First-principles data

B3LYP-D4/C-PCM with 12 explicit outer waters gives VO(C2HO4)(C2H2O4)(OH)(H2O)2⁺ (aq) (octahedral, singlet, ligand bound by 2 carboxyl O, protonated at carboxyl O ×3; ligand, in any protonation state: oxalate) (remark: a species often fell apart among outer waters) an average V–O(carboxyl) bond length of 2.153 Å, a mean V–O(oxido) bond length of 1.559 Å, a mean V–OH bond distance of 1.748 Å, an average vanadium–water bond length of 2.019 Å, a H-bond count with outer waters (solute as donor) of 7 and a H-bond count with outer waters (solute as acceptor) of 5.